First-principles data

| Formula | System | Functional | Remark | Oxygen-17 quadrupolar coupling C_Q [MHz] |
|---|---|---|---|---|
| amorphous InGaZnO4 of low density (5.53 g/cm³) | O atom (bonded to 3 In and 1 Zn; 3.16 Å from the defect) at an O vacancy holding two H (charge 0; as two H on metals; the missing O was bonded to 3 In and 1 Ga; nearest metals Ga at 1.9 Å, In at 2.3 Å, In at 2.4 Å, In at 2.8 Å and In at 3.6 Å) | HSE06 on r²SCAN geometries | such values missed their lab check; a learned potential made the glass; includes a lasting rearrangement of the glass | -1.85 |